## VCd (#11)
PBEsol results
spin polarisation near the Fermi level: 4.32 %
largest spin moment on one atom: 0.179 μB

## TiSnPtSe6 (P3m1), +1% uniaxial strain along [1-100]
HSE06+D3(BJ) results
remark: doubtful
theoretical band gap: 0.32 eV

## Sc<sub>2</sub>RuIr (#225)
LDA results
elastic constant C44: 74.00 GPa
Poisson's ratio (Hill average): 0.307
longitudinal speed of sound in a polycrystal: 5.351 km/s
transverse speed of sound in a polycrystal: 2.825 km/s
elastic Debye temperature: 376.9 K

## La<sub>2</sub>In<sub>2</sub>O<sub>4</sub>I<sub>3</sub>Br (#107)
r2SCAN+D3(BJ) results
energy of formation: -2.20 eV/atom